DFT results

Q: What does PBEsol give for Sr3PbZr4(AsO4)8 (space group C2)?
A: The bulk modulus is 46 GPa.

Task: estimate the fully quasi-harmonic phonons in HSE06 (with r2SCAN's k-mesh correction) result for yttrium pentaphosphide (space group P2_1/m, no. 11).
Answer: mean linear thermal expansion at 300 K in the full quasi-harmonic approximation by HSE06 5.9 10⁻⁶/K

Q: What does HSEsol give for Tl24SrZn7Cl40 (space group I-4m2)?
A: The energy of formation is -1.18 eV per atom.

Q: What does HSE06 with spin-orbit coupling where it matters, at 300 K give for ilmenite-type SnTiO3 (carriers: holes)?
A: The density-of-states mass of the holes in HSE06 is 0.43 mₑ.

Task: estimate the r2SCAN result for SnIrZr (space group P-62m, no. 189).
Answer: energy of formation -0.81 eV per atom

Q: What does r2SCAN give for Ca2ZnIrO6 (space group P21/c)?
A: The largest atomic moment is 1.13 μB, the magnetisation is 0.00 T and the lead of parallel spins over the best other order is -31 meV per magnetic atom.

Task: estimate the HSE06 result for LBO (LiB3O5) (space group Pna21).
Answer: theoretical least direct gap 8.35 eV
As measured, it has a band gap of 7.78 eV (298 K, direct).

Task: estimate the r2SCAN result for a neutral cadmium vacancy in wurtz-stannite CdLi2GeS4.
Answer: change of the net moment by a vacancy 0.00 μB

Task: estimate the r2SCANh result for spinel cobalt gallate.
Answer: volume 10.3 Å³ per atom

Task: estimate the LDA result for the (210) surface plane of CdRh2La2 (space group P4/mbm, no. 127) (remark: perhaps lowered by a distortion).
Answer: surface energy 1.11 J/m²

Task: estimate the the study of a defect (r2SCAN, against HSE06's band edges, with one trapped carrier's self-interaction removed) result for a gallium-on-silicon substitution in LTA-type zeolite silica.
Answer: defect's formation energy in mid-gap, under the growth that favours it 1.35 eV and defect's formation energy in mid-gap on its cheapest site, under the growth that favours it 1.35 eV

Q: What does r2SCAN give for KHf2As3O12 (space group R-3c, no. 167)?
A: The net moment is 0.00 μB per atom.

Q: What does the study of a defect (r2SCAN+rVV10, against HSE06's band edges) give for a sulfur interstitial defect in diindium pentatelluride(I) (space group Cc, no. 9)?
A: The defect's formation energy in mid-gap, under the growth that favours it is 1.43 eV and the interstitial's formation energy in mid-gap, from its element is 0.78 eV.

Task: estimate the r2SCAN result for Ti32C24N8S (space group Cm) (no spin).
Answer: volume 10.1 Å³ per atom

Task: estimate the r2SCAN result for the (10-10) surface plane of MgPbO3 (space group R3c, no. 161).
Answer: surface energy 1.40 J/m²

Task: estimate the r2SCAN result for LiLa2MoO6 (space group P21/c).
Answer: energy of formation -3.01 eV per atom

Q: What does r2SCAN give for Ti3Ca2O8 (space group C2/m, no. 12)?
A: The electronic permittivity behind the polarons is 4.45, the static permittivity behind the polarons is 44.1 and the mean energy of the longitudinal polar phonons is 76 meV.

Q: What does r2SCAN give for the (101) surface of MgZnSn2As4 (space group I-4) (remark: may be polar)?
A: The surface energy is 0.80 J/m².

Task: estimate the r2SCAN result for La27RhPt17 (space group P1).
Answer: energy of formation -1.03 eV per atom

Task: estimate the r2SCAN result for Sn12CuSi16As3 (space group P1, no. 1).
Answer: shear modulus 41 GPa and Young's modulus 103 GPa

Task: estimate the r2SCAN+rVV10 result for the (111) surface plane of PtScLa (space group P4/nmm, no. 129).
Answer: surface energy 1.29 J/m²

Q: What does r2SCAN give for the (10-10) surface plane of InSc4N3 (space group P6_3/mmc, no. 194)?
A: The surface energy is 1.47 J/m².

Task: estimate the r2SCAN result for SnZnCs2Te4 (space group I-42m, no. 121).
Answer: density 5.09 g/cm³, energy above competing phases 10 meV/atom and cohesive energy 2.70 eV/atom

Task: estimate the RPA, on RPBE's structures result for the (114) surface plane of Al5Ni2Ta (space group I4/mmm, no. 139).
Answer: adsorption energy of CO in the RPA -1.45 eV